Simulation summary

[r2SCAN+rVV10] 1T-TaSe2, biaxially strained by +2% in the (0001) plane: density of states within about 0.2 eV of the Fermi energy = 0.586 states/eV per atom, average Fermi velocity = 4.744 10⁵ m/s, strain energy per atom = 8.760 meV per atom, average of the two in-plane principal stresses (tension taken as positive) = 3.048 GPa
[PBE+D3(BJ)] Sn8CuAu (No. 21), +0.5% [010] uniaxial strain: density of states within about 0.2 eV of the Fermi energy = 0.433 states/eV per atom, strain energy per atom = 0.076 meV per atom, σ (uniaxial, tension positive) = 0.267 GPa
[DFT (PBE)] rock-salt AlAs (No. 225), biaxially strained by -3% in the (001) plane: density of states within about 0.2 eV of the Fermi energy = 0.355 states/eV per atom, average Fermi velocity = 7.422 10⁵ m/s, average of the two in-plane principal stresses (tension taken as positive) = -6.531 GPa
[DFT (PBEsol)] Ga3NPSb (No. 156): density of states within about 0.2 eV of the Fermi energy = 0.200 states/eV per atom